First-principles data

According to BLYP+SOC, Ti3MoGa2 (P4/mmm) has a computed VBM–CBM gap of 0.00 eV.
At the AM05 level, trigonal Li3AgAu2At6 (P31m) shows a computed VBM–CBM gap of 0.39 eV.
According to PBEsol+D3, zinc-blende strontium oxide has a computed VBM–CBM gap of 2.60 eV. In the lab, SrO (Fm-3m) shows a band gap of 5.8 eV.
According to PBEsol, rhombohedral cesium hexafluoroosmate(V) (R-3) (+1.5% uniaxial strain along [1-100]) has a computed VBM–CBM gap of 1.27 eV.